## trigonal SiGe (P-3m1, no. 164), biaxial ε∥ = -2.4%, (0001) plane
Tersoff (force field) results
lowest ω_opt(Γ) (< 0 if imaginary): 89.13 1/cm

## trigonal CdZnTe2 (P3m1, no. 156), at 3 GPa
bond-order (force field) results
lowest ω_opt(Γ) (< 0 if imaginary): 61.50 1/cm

## tetragonal PbSnSSe (P4/mmm, no. 123), ε_[110] = -1%, uniaxial
PET-OMat-S (machine-learned potential) results
lowest ω_opt(Γ) (< 0 if imaginary): -112.4 1/cm

## hexagonal ZnTe (P6422, no. 181), biaxial ε∥ = +0.75%, (0001) plane
MACE-MPA-0 (machine-learned potential) results
lowest ω_opt(Γ) (< 0 if imaginary): 46.18 1/cm